{"formula": "perovskite SrTiO3 with 1 Mg_Ti and 1 W_Ti substitutions in 4 formula units", "case": "lowest arrangement found, stress-free, space group P-1, pseudocubic axes a ≤ b ≤ c, single domain at 0 K and fixed strain", "xc": "r2SCAN+rVV10 with PBEsol's Born charges and ε∞", "remark": "this method missed its lab check; functionals disagree over twofold along one direction; its symmetry isn't settled; omits the quantum motion that keeps real SrTiO3 non-polar", "mean static permittivity": 157, "static permittivity along a": 170, "static permittivity along b": 171, "static permittivity along c": 129}
{"formula": "Ta2AlC", "sg": "P6_3/mmc", "case": "vacancy-mediated migration of Ru, substituting for Al, as a complex with a vacant Al site", "xc": "PBEsol on r2SCAN geometries", "remark": "the same calculation in r2SCAN missed its lab check", "activation energy of diffusion at a fixed vacancy concentration [eV]": 0.98}
{"formula": "amorphous Ga2O3", "case": "Ga atom (neighbours O at 1.78, 1.80, 1.84 and 1.88 Å; nearest metal Ga at 3.01 Å; 2.28 Å from the defect) at an O vacancy (charge +1; the missing O was bonded to 3 Ga; nearest metals Ga at 1.5 Å, Ga at 1.8 Å, Ga at 2.3 Å, Ga at 3.2 Å and Ga at 3.3 Å)", "xc": "LAK on r2SCAN geometries", "remark": "not checked against measurements; a learned potential made the glass; the isotropic part lacks core polarization; this form is never the stable one in HSE06", "isotropic ⁶⁹Ga hyperfine coupling [MHz]": -36.3, "principal ⁶⁹Ga hyperfine value (smallest in size) [MHz]": -35.0, "principal ⁶⁹Ga hyperfine value (middle in size) [MHz]": -36.7, "principal ⁶⁹Ga hyperfine value (largest in size) [MHz]": -37.2}
{"formula": "reaction Se(CF3)(g) + e⁻ → Se⁻(g) + CF3(g)", "xc": "PBE0-D3(BJ)//ωB97X-D3(BJ)", "remark": "not checked against measurements", "thermochemical threshold energy at 0 K [eV]": 0.59}
{"formula": "bare W(110)", "case": "C atom (bonded to 3 H and C; C-C 1.50 Å) of intact adsorbed acetone, coverage 0.88 per nm²", "xc": "RPBE ΔSCF on r2SCAN+rVV10 geometries", "remark": "its lab check passed, but had no case like this", "core-level C 1s binding energy (from the Fermi level, calibrated to one measured line) [eV]": 284.61}
{"formula": "initially bare wurtzite ZnO(10-10) after substitution of 4.5 O/nm² by S", "case": "1.34 nm² slab cell", "xc": "r2SCAN+rVV10", "mean Bader charge (added S bonded to 3 Zn) [e]": -0.90, "mean S-Zn bond length (added S bonded to 3 Zn) [Å]": 2.253}
{"formula": "the second transition state in the aqueous cleavage of the Si-Si bond of Si(SiH3)2(OH)-SiH3 (a cluster model of silicon) by HF with H3O⁺", "case": "3 further explicit waters, etchant at 1 mol/L, its parts already together, associative path; at this point: Si-Si breaks and 2 H transfers", "xc": "ωB97M-V/SMD//B3LYP-D4", "Si-Si Wiberg bond order (bond to the leaving group)": 0.07, "intrinsic atomic orbital charge on the central Si [e]": 1.11, "intrinsic atomic orbital charge on the leaving Si [e]": -0.22}
{"formula": "Li atom inserted into amorphous Ti42C17N41", "case": "seeded in the largest open-volume sites and relaxed, site-averaged", "xc": "DFT-r2SCAN", "remark": "this method missed its lab check; a learned potential made the glass; other atoms move most in some hops; single hops understate the barrier to diffusion", "barrier of the easiest single hop [eV]": 0.62, "solution energy at the easiest hop's saddle (against bulk Li) [eV]": -0.51}
{"formula": "Hf0.5Zr0.5O2 with the antipolar Pbca structure", "case": "in-plane lattice fixed to the polar phase's (111) plane at +3% biaxial strain, most stable orientation of this phase, one Hf16Zr16O64 special quasirandom structure", "xc": "DFT-PBEsol", "remark": "not checked against measurements", "shortest edge of the pseudocubic cell [Å]": 5.084, "middle edge of the pseudocubic cell [Å]": 5.113, "longest edge of the pseudocubic cell [Å]": 5.299}
{"formula": "bare Cu(111)", "case": "MoCl5 adsorbed on a full inhibitor layer of pyridine (bound by pyridine → C5H4N* + ½ H2; 4.7 per nm²), 1.48 nm² cell", "xc": "optB88-vdW//r2SCAN+rVV10", "remark": "not checked against measurements; the adsorbed precursor is ionized, so this holds only at about one per cell", "molecular adsorption energy (negative if bound) [eV]": -2.28}
{"formula": "the reaction H2O* → OH* + H* on Ru(10-15) precovered with 1.8 acac per nm²", "case": "1.69 nm² cell, acac: acetylacetonate", "xc": "rev-vdW-DF2", "remark": "not checked against measurements", "reaction energy (each species adsorbed separately) [eV]": -0.49}
{"formula": "the third intermediate in the aqueous cleavage of the Si-N bond of Si(OSiH3)(NH2)2-NHSiH3 (a cluster model of silicon oxynitride) by HF with H3O⁺", "case": "3 further explicit waters, etchant at 1 mol/L, its parts already together, associative path; at this point: adduct", "xc": "B3LYP-D4/C-PCM", "Si-N distance (bond to the leaving group) [Å]": 1.794, "Si-F distance (new bond) [Å]": 1.708, "angle between the new bond and the bond to the leaving group [degrees]": 172}
{"formula": "the gas-phase reaction Cu(NEt2) → CuH + EtN=CHMe", "xc": "ωB97M-V//PBE0-D3(BJ)", "remark": "not checked against measurements", "activation enthalpy at 298 K (one step) [kJ/mol]": 132.6, "Gibbs energy of activation at 298 K and 1 bar (one step) [kJ/mol]": 133, "Gibbs energy of activation at 500 K and 1 bar (one step) [kJ/mol]": 134, "Gibbs energy of activation at 700 K and 1 bar (one step) [kJ/mol]": 134}
{"formula": "Si substituting for Cu at the metastable form of the coincidence interface of Al-terminated θ-CuAl2(001) with Ta-terminated WC-type TaN(0001)", "case": "solute in place of Cu, 3.7 Å away from the interface plane, areal density one solute per 1.08 nm², 3:15 cell matching, rotation angle 15°, TaN in-plane strains of 0.1% and -3.7%", "xc": "DFT-r2SCAN", "remark": "not checked against measurements; an idealized interface, with no sites tried inside the TaN; the clean interface may be only metastable; the solute relaxes over 1 Å off that site", "segregation energy from a substitutional site in bulk CuAl2 (negative if bound) [eV]": -0.02}
{"formula": "alpha-Si3N4", "case": "Fe at the Si position, Wyckoff position 6c, coordinated by 4 N at an average distance of 1.74 Å", "xc": "DD-RSH-CAM", "remark": "the carriers may be the host's own; a charge may not be stable; this method missed its lab check", "highest stable charge [e]": 2}
{"formula": "the transition state in the aqueous oxidation of the Si-Si bond of SiH(SiH3)2-SiH3 (a cluster model of silicon) by H2O2 with H3O⁺", "case": "3 further explicit waters, etchant at 1 mol/L, its parts already together, one-step oxidation; at this point: 2 Si-O bonds form, Si-Si breaks, O-O breaks and 2 H transfers", "xc": "B3LYP-D4/C-PCM", "Si-Si distance (bond to the leaving group) [Å]": 2.458, "magnitude of the imaginary frequency [cm-1]": 610, "Si-O distance (forming bond) [Å]": 2.632, "angle between the forming bond and the bond to the leaving group [degrees]": 50}
{"formula": "clean ruthenium (0001) versus OH-terminated amorphous SiO2 (4.1 OH/nm²)", "case": "initial uptake of bis(diethylamino)silane after the inhibitor aniline (100 Pa; a layer with a one-molecule gap in each cell wherever it stays), precursor pressure at the surface 10 Pa", "xc": "transition-state theory on optB88-vdW//r2SCAN+rVV10 (no better than guessing on published processes)", "remark": "r2SCAN+rVV10 missed its lab check on sticking probabilities; first steps on ideal surfaces, not a film's selectivity; one patch of a glass that a learned potential made; the reference surface relaxed to a lower form; the slab has a lower form; this approach missed its lab check on selectivity; uptake on Ru(0001) is rough", "log10 of the uptake rate on Ru(0001) over that on SiO2 (150 °C)": 0.0, "log10 of the uptake rate on Ru(0001) over that on SiO2 (250 °C)": 0.0, "log10 of the uptake rate on Ru(0001) over that on SiO2 (350 °C)": 0.3}
{"formula": "the third transition state in the aqueous cleavage of the Si-N bond of SiH2(NH2)-NHSiH3 (a cluster model of hydrogen-rich nitride or polysilazane) by water", "case": "3 further explicit waters, in pure water, associative path; at this point: H transfer", "xc": "ωB97M-V/SMD//B3LYP-D4", "Si-N Wiberg bond order (bond to the leaving group)": 0.36, "intrinsic atomic orbital charge on the central Si [e]": 1.27, "intrinsic atomic orbital charge on the leaving N [e]": -0.94}
{"formula": "romarchite (SnO)", "case": "In at the Sn position", "xc": "r2SCAN+rVV10 with HSE06 band edges + a hydrogenic model with r2SCAN's band mass", "remark": "an unsure finite-size correction; this method missed its lab check", "transition level above valence band (0/-1) [eV]": 0.11, "transition level below conduction band (0/-1) [eV]": 0.16}
{"formula": "the gas-phase dissociative ionization e⁻ + OsMe4 → OsMe3⁺ + CH3 + 2 e⁻", "xc": "B2GP-PLYP-D3(BJ)//ωB97X-D3(BJ)", "remark": "not checked against measurements", "thermochemical threshold energy at 0 K [eV]": 10.12}
{"formula": "breakdown of CHCHCHCHC already adsorbed on molybdenum (321) into CHCHC* and C2H2*", "xc": "RPBE//rev-vdW-DF2", "activation barrier from the adsorbed reactant [eV]": 0.73}
{"formula": "a-InGaZnO (In:Ga:Zn = 2:2:1)", "case": "In atom (bonded to 6 O at 2.06 to 2.64 Å), pristine, quenched model 6", "xc": "DFT-r2SCAN", "remark": "such values missed their lab check, which had only other elements; a learned potential made the glass", "quadrupole coupling C_Q of ¹¹⁵In [MHz]": -151, "field-gradient asymmetry η": 0.56}
{"formula": "the reaction Ni(dmap)* → Ni* + dmap* on Al/Ni-terminated NiAl(110)", "case": "dmap: 1-dimethylamino-2-propoxide", "xc": "rev-vdW-DF2", "remark": "this method missed its lab check", "activation barrier from the adsorbed reactant [eV]": 0.83}
{"formula": "Si(001)-2x1 with a chemisorbed H layer", "case": "band of the bend of SiH bonded to three Si (4 modes per cell) at the reacting site before the step BH3(g) + H* → BH2* + H2(g) (at a surface Si atom), 2.4 nm² per periodic cell", "xc": "DFT-PBEsol", "remark": "not checked against measurements; rough, from few k-points", "infrared intensity (per cell, summed over both in-plane directions) [km/mol]": 1200}